Calculated properties

low-density amorphous structure of InGaZnO$_{4}$ at 4.75 grams per cubic centimetre, Ga atom (neighbours O at 1.82, 1.83 and 1.84 Å; H at 1.67 Å; nearest metal Ga at 3.18 Å; 1.67 Å from the defect) at an O vacancy holding one H (charge +1; as H on metal; the missing O was bonded to 2 In and 1 Ga; nearest metals Ga at 1.9 Å, In at 2.1 Å, In at 2.5 Å, Ga at 3.3 Å and In at 3.7 Å) | LAK ΔSCF on r2SCAN geometries (remark: not checked against measurements; a learned potential made the glass; without the cell's charged background, about 0.2 eV higher per unit of positive charge) | Ga 2p core-level shift (CLS) from the mean Ga binding energy in the pristine film: 0.50 eV